Simulation summary

optB88-vdW gives Hf substituting for Zr in ZrSe2 (Pca21) (1 in 8) a theoretical maximum gap around the Fermi energy of 0.553 eV and a theoretical HOMO-LUMO energy gap ΔE_HL of 0.553 eV. In experiments on undoped ZrSe2 (1T, P-3m1), the band gap is 1.1 eV.
GGA-PBEsol gives the point defect Zn_Ag in rock-salt AgCl (Fm-3m) (site fraction 1/16) a theoretical maximum gap around the Fermi energy of 0.602 eV and a theoretical HOMO-LUMO energy gap ΔE_HL of 0.000 eV. As measured, undoped AgCl (Fm-3m) has a band gap of 3.29 eV (indirect).